When LiCu5Pt6O12 [P2/m] is calculated with r2SCAN, the shear elastic modulus is 43 GPa and the Young modulus is 120 GPa.

When MgZr4 [I4/m] is calculated with r2SCAN, the shear elastic modulus is 36 GPa and the Young modulus is 94 GPa.

When Ca2AuBi [Fm-3m] is calculated with r2SCAN, the shear elastic modulus is 26 GPa and the Young modulus is 66 GPa.

We ran r²SCAN+rVV10 on BiZrTe2 [P2_1/m] and found that its shear elastic modulus is 8 GPa and its Young modulus is 23 GPa.

When Ba2Nb2O5N [I4/mmm] is calculated with r2SCAN, the shear elastic modulus is 112 GPa and the Young modulus is 281 GPa.

We ran r2SCAN on SiC [P6_3] and found that its shear elastic modulus is 169 GPa and its Young modulus is 402 GPa. Experimentally, SiC (alpha, P63mc) has a shear modulus of 178 GPa (ceramic, 298 K, sintered, >98 wt% SiC, bulk density 3.14-3.18 g/cm3). Experimentally, SiC (α (6H), P63mc) has a Young's modulus of 450 GPa.

When Y3PdSn3 [C2/m] is calculated with r2SCAN, the shear elastic modulus is 41 GPa and the Young modulus is 104 GPa.

We ran r2SCAN on Cs2RbSc9Hf6N18 [P-31m] and found that its shear elastic modulus is 104 GPa and its Young modulus is 259 GPa.

We ran r2SCAN on NiAuSn8 [C222] and found that its shear elastic modulus is 27 GPa and its Young modulus is 70 GPa.

When ScAl3N4 [Cm] is calculated with r²SCAN+rVV10, the shear elastic modulus is 89 GPa and the Young modulus is 230 GPa.

When YCu3O4 [Pm-3n] is calculated with r2SCAN, the shear elastic modulus is 53 GPa and the Young modulus is 145 GPa.

We ran r²SCAN+rVV10 on ilmenite-type MgSnO3 [R-3] and found that its shear elastic modulus is 86 GPa and its Young modulus is 220 GPa.

We ran r2SCAN on Sr5Ca2Mg4O5N4 [R3m] and found that its shear elastic modulus is 69 GPa and its Young modulus is 169 GPa.

When LiBeSb [P6_3mc] is calculated with r2SCAN, the shear elastic modulus is 51 GPa and the Young modulus is 118 GPa.

When Ca2MgSe2F2 [R-3m] is calculated with r2SCAN, the shear elastic modulus is 40 GPa and the Young modulus is 101 GPa.

We ran r²SCAN+D4 on Lu6Y4Te15 [R-3c] and found that its shear elastic modulus is 21 GPa and its Young modulus is 56 GPa.

When Li18Cd11Sn9SbHS39 [P1] is calculated with r2SCAN, the shear elastic modulus is 15 GPa and the Young modulus is 40 GPa.

When ZrO2 [Pbcn] is calculated with r2SCAN, the shear elastic modulus is 63 GPa and the Young modulus is 164 GPa. Experiment gives ZrO2 (monoclinic, P21/c) a shear modulus of 96.3 GPa (polycrystal, 298 K). Experiment gives ZrO2 (phase not stated) a Young's modulus of 200 GPa.

We ran r²SCAN+rVV10 on Rb4CaY2HfO8 [Cmce] and found that its shear elastic modulus is 53 GPa and its Young modulus is 133 GPa.

We ran r2SCAN on Fe3CrN4 [P-4m2] and found that its shear elastic modulus is 62 GPa and its Young modulus is 167 GPa.

We ran r2SCAN on Ba2Ag5Ga3 [P-4m2] and found that its shear elastic modulus is 18 GPa and its Young modulus is 49 GPa.

When Nb6In3C4 [P-6m2] is calculated with r2SCAN, the shear elastic modulus is 105 GPa and the Young modulus is 262 GPa.

We ran r2SCAN on KCuHfSe3 [P21/m] and found that its shear elastic modulus is 18 GPa and its Young modulus is 46 GPa.

We ran r2SCAN on Ti7Al3B20 [Pmmm] and found that its shear elastic modulus is 228 GPa and its Young modulus is 522 GPa.

When NbVAl2Si2 [C2] is calculated with r2SCAN, the shear elastic modulus is 99 GPa and the Young modulus is 242 GPa.

When Ba2TeCl2 [I4/mmm] is calculated with r²SCAN+rVV10, the shear elastic modulus is 10 GPa and the Young modulus is 26 GPa.

When La10Bi8O27 [P1] is calculated with r2SCAN, the shear elastic modulus is 29 GPa and the Young modulus is 75 GPa.

We ran r2SCAN on ScPdSn [P-62c] and found that its shear elastic modulus is 55 GPa and its Young modulus is 142 GPa.

We ran r2SCAN on MoGaGe [P6122] and found that its shear elastic modulus is 118 GPa and its Young modulus is 289 GPa.

When Ac3Ni4Rh2B6C3 [I4/mmm] is calculated with r2SCAN, the shear elastic modulus is 71 GPa and the Young modulus is 186 GPa.

We ran r2SCAN on LiAlO2 [P4_12_12] and found that its shear elastic modulus is 55 GPa and its Young modulus is 139 GPa.

We ran r2SCAN on SrPd2As2 [P4/mmm] and found that its shear elastic modulus is 32 GPa and its Young modulus is 85 GPa.